Computed values

| Crystal | Space group | Case | Theory | Remark | Result |
|---|---|---|---|---|---|
| melt-quenched amorphous InGaZnO4 (quench rate 3 K/ps) | - | In atom (bonded to 5 O; 3.08 Å from the defect) at an O vacancy (charge +2; the missing O was bonded to 1 In, 2 Ga and 1 Zn; nearest metals In at 2.2 Å, Zn at 2.4 Å, Ga at 2.5 Å, Ga at 2.8 Å and In at 3.1 Å) | DFT-r2SCAN | not checked against measurements; a learned potential made the glass; without the cell's charged background, about 0.2 eV higher per unit of positive charge; with the core hole its sign may differ | In 1s binding energy shift without final-state effects, relative to the In average in the defect-free film 0.12 eV; initial-state In 1s core-level binding energy shift relative to the same atom in the defect-free structure 0.22 eV |
| Sn-N bond-breaking reaction in wet etching of an oxidized tin nitride surface (modeled as the cluster Sn(OH)3-NHSn(OH)3) by aqueous HF2⁻ | - | 1 M etchant, 3 more waters treated explicitly, bond from the metal to the incoming group forms first | ωB97M-V/C-PCM//B3LYP-D4 | this method missed its lab check; includes the metal's uptake of water; the metal may hold too few waters; forms with a further bridge, which can be much lower, were left out | product-complex free energy at 25 °C, referenced to the free reactants -135.2 kJ mol⁻¹ |
| bare, distorted (100) surface of cubic TaN | - | N atom (bonded to 2 H, and to 2 Ta of the surface) of intact adsorbed NH2, θ = 0.65 nm⁻² | RPBE ΔSCF on r2SCAN+rVV10 geometries | not checked against measurements; the thin slab distorts; the surface is metastable, as it has a lower form; the slab is probably too thin, so it may be 0.4 eV off | N 1s binding energy shift relative to N bonded to 3 H in gas-phase NH3, with the work function of the adsorbate-free surface added -3.75 eV |
| amorphous Si3N4 with 4.3 NH2 and 4.3 NH per nm² | - | reaction C7H5O2* + H* → PhCOOH at a full inhibitor layer of benzoic acid (bound by PhCOOH + NH2* → C7H5O2* + NH3; 4.3 per nm²), 1.16 nm² cell | transition-state theory on HSE06-D3(BJ)//r2SCAN+rVV10 | r2SCAN+rVV10 missed its lab check on layers' densities and losses; its edge-sharing tetrahedra may be unusually reactive; one patch of a glass that a learned potential made; other bonds change too; the saddle may be that of another motion; the slab has a lower form | log10 of the back-reaction rate constant in s⁻¹ at 250 °C 12.3 |
| OH-terminated amorphous Al2O3 (7.2 OH nm⁻²) | - | reaction O-[C4H12NSi]* + MoO2Cl2 → O-MoOCl2(O[C4H12NSi])* at a full inhibitor layer of bis(dimethylamino)dimethylsilane (bound by SiMe2(NMe2)2 + H* → SiC4H12N* + C2H7N; 1.8 per nm²), less one molecule per cell,, lateral cell area: 1.11 nm² | rev-vdW-DF2//r2SCAN+rVV10 | not checked against measurements; one patch of a glass that a learned potential made; other bonds change too; the slab has a lower form | reaction energy from the separated reactants to the adsorbed products -0.87 eV |
| CpIr(CO)2/SiH3N(CH3)2 thermal ALD process for IrSi on Si-terminated IrSi(011) (b < a < c) | - | doses: 10 Pa for 2 s then 100 Pa for 10 s, with 5 s purges | a mean-field microkinetic model on optB88-vdW//rev-vdW-DF2 (worse than guessing on published processes) | this model missed its lab check; growth from the precursor alone may be false; the precursor already loosens a ligand as it lands; the model has no sink for the precursor's carbon, so any that stays limits growth; no growth of IrSi, with solid C favoured; that may be false, as this functional puts deposition too far uphill | net growth per cycle (GPC) of Ir at 200 °C 0.011 atoms/nm²; net growth per cycle (GPC) of Si at 200 °C 0.019 atoms/nm² |
| gaseous SnCl3(NC4H8)⁻ | - | doublet, anion of: trichloro(pyrrolidino)tin | ωB97X-D3(BJ) | - | Hirshfeld charge on Sn 0.39 e; algebraically smallest Hirshfeld charge of an individual chlorine atom -0.36 e; highest Hirshfeld charge on any Cl atom -0.33 e; Hirshfeld charge on the pyrrolidino ligand -0.34 e; spin population (Hirshfeld) of the tin atom 0.47; lowest Hirshfeld spin population (Nα − Nβ) on one Cl atom 0.09 |
| OsAl | Pm-3m | Cl migration by the interstitial mechanism, at the highest saddle for diffusion in three dimensions, Cl next to 3 Al and 2 Os | DFT-r2SCAN | rough, from a coarse k-mesh | V_rel 24.2 Å³ |